First-principles data

r2SCAN gives AgAuP₃ (C2/m) a static dielectric constant ε0 of 16.3.
r2SCAN+U and HSE06 gives SrMgCr(PO₄)₂ (P1̄) a static dielectric constant ε0 of 9.4.
r2SCAN predicts that stillwellite-type BaBAsO₅ has a static dielectric constant ε0 of 8.6.
r2SCAN predicts that AuIrS₂ (P6₃/mmc) has a static dielectric constant ε0 of 11.1.
r2SCAN predicts that Sr2MoO5 (C2/m) has a static dielectric constant ε0 of 10.0.
r2SCAN gives Mg₃MoN₄ (Pmn2₁) a static dielectric constant ε0 of 9.6.
r2SCAN+U and HSE06 predicts that Sr₂CoO₂Cl₂ (I4/mmm) has a static dielectric constant ε0 of 10.6.
r2SCAN gives SrYAgSeS₂ (Cmcm) a static dielectric constant ε0 of 17.8.
r2SCAN gives KIn₃Cr₂O₈(OH)₆ (R3̄m) a static dielectric constant ε0 of 7.5.
r2SCAN and HSE06 gives FeMo₂S₄ (C2/c) a static dielectric constant ε0 of 18.2.
r2SCAN predicts that In₂WO₆ (P4₂/mnm) has a static dielectric constant ε0 of 27.2.
r2SCAN+U and HSE06 predicts that BaSr₂CoO₅ (I4/mcm) has a static dielectric constant ε0 of 18.1.
r2SCAN+U+rVV10 and HSE06 gives CsVCl3 (P63/mmc) a static dielectric constant ε0 of 5.6.
r2SCAN predicts that Ca₄GeP₄ (P4₂/nmc) has a static dielectric constant ε0 of 16.4.
r2SCAN+U and HSE06 predicts that γ-MnO2 (C2/m) has a static dielectric constant ε0 of 16.5. In experiments on MnO2 (pyrolusite, P42/mnm), the static permittivity is 12.8 (at 1 MHz).
r2SCAN+U and HSE06 predicts that BaNiF₄ (Cmc2₁) has a static dielectric constant ε0 of 9.9.
r2SCAN and r2SCAN+rVV10 predicts that bismuthinite (Bi₂S₃) has a static dielectric constant ε0 of 65.8. When it is measured, the static permittivity is 100 (single crystal).
r2SCAN predicts that Sm(SO₄)(OH) (P2₁/c) has a static dielectric constant ε0 of 9.3.
r2SCAN predicts that BaDy2O4 (Pnma) has a static dielectric constant ε0 of 18.2.
r2SCAN+U and HSE06 predicts that CaGe₂VO₇ (C2) has a static dielectric constant ε0 of 16.3.
r2SCAN+U and HSE06 gives ZnNiGaO₄ (C2/c) a static dielectric constant ε0 of 10.1.
r2SCAN and HSE06 gives ZnNiCr₄S₈ (F4̄3m) a static dielectric constant ε0 of 11.4.
r2SCAN+U and HSE06 predicts that VO₂ (P1̄) has a static dielectric constant ε0 of 30.6. As measured, VO2 (monoclinic, P21/c) has a static permittivity of 30 (low-temperature insulating phase, approximate).
PBEsol+U gives CaY2RhO6 (P21/c) a static dielectric constant ε0 of 22.7.